First-principles data

crystal; space group; case; functional; remark; ¹⁷⁷Hf principal hyperfine coupling constant (smallest in magnitude) [MHz]; ¹⁷⁷Hf principal hyperfine coupling constant (middle by magnitude) [MHz]; ¹⁷⁷Hf A-tensor eigenvalue of largest magnitude [MHz]
monoclinic hafnium oxide; P2_1/c; Mg–Y complex (MgHf–YHf), charge 0, spin 1/2, about C1 symmetry, nucleus: Hf with 7 O at 2.05 to 2.29 Å, 2.29 Å from the atom with the most spin; HSE06; the isotropic part lacks core polarization; -7.02; -7.87; -8.18
HfSiO4; I41/amd; B on Si's site next to interstitial H, charge -1, spin 1/2, about C1 symmetry, nucleus: Hf with 8 O at 2.10 to 2.35 Å, 3.41 Å from the atom with the most spin; HSE06; "this charge is never the stable one; the isotropic part lacks core polarization"; 26.9; 27.2; 30.9
ordered Hf0.5Zr0.5O2; Pc; Al–Y complex (AlHf–YHf), polar orthorhombic phase, Hf and Zr in alternate (001) planes, charge -1, spin 1/2, about C1 symmetry, nucleus: Hf with 7 O at 2.06 to 2.22 Å, 3.63 Å from the atom with the most spin; HSE06; "this charge is never the stable one; the isotropic part lacks core polarization"; -7.52; -8.26; -8.46